Calculated properties

| compound | symmetry | case | method | remark | orientationally averaged effective hole mass (harmonic average) [mₑ] |
|---|---|---|---|---|---|
| beta-PbO | - | under an applied pressure of 2 GPa | v2-sregTM | - | 1.898 |
| Cu<sub>4</sub>ScInAl<sub>2</sub>S<sub>4</sub>Se<sub>4</sub> | C2 | +2% (100) biaxial strain, out-of-plane dimension fixed | DFT-r2SCAN | doubtful | 0.888 |